Computed values

r2SCAN+rVV10 run on PbLu2Se4 (space group Pnma) finished: avg. Bader charge (Pb) = 1.05 e, avg. Bader charge (Lu) = 1.92 e, avg. Bader charge (Se) = -1.22 e